diffusion of the pair of substitutional Mg and a vacancy on Al sites along the Σ3 (112)[1-10] symmetric tilt grain boundary in CsCl-type IrAl / RPBE (remark: not checked against measurements) / activation energy for migration along [1-10] 2.28 eV / activation energy for migration along [11-1] 3.03 eV / excess migration barrier over bulk for the easiest direction -0.28 eV / migration barrier in the easiest direction minus the bulk's, plus the segregation energy -0.02 eV
hexagonal tungsten carbide (No. 187), Cr hopping between interstitial positions / RPBE on r²SCAN geometries (remark: not checked against measurements) / barrier to migration parallel to the (001) plane 2.65 eV / upper limit on the migration energy for diffusion in all three dimensions 3.53 eV / dissolution energy of Cr at the rate-limiting saddle point (reference: bulk chromium) 10.18 eV
diffusion of the pair of substitutional Ru and a vacancy on Al sites in bulk L12 Al3Sc / r²SCAN (remark: not checked against measurements) / barrier to migration 2.03 eV
diffusion of the pair of substitutional Cl and a vacancy on Rh sites along the Σ3 (112)[1-10] symmetric tilt grain boundary in CsCl-type RhAl / PBEsol (remark: not checked against measurements) / activation energy for migration along [1-10] 4.26 eV